Task: estimate the SevenNet-0 (machine-learned potential) result for ordered In<sub>0.75</sub>Al<sub>0.25</sub>P<sub>0.75</sub>As<sub>0.25</sub> (Aem2) (uniaxially strained by -1% along [010]).
Answer: energy relative to the unstrained cell 0.585 meV/atom and uniaxial stress, positive in tension -0.736 GPa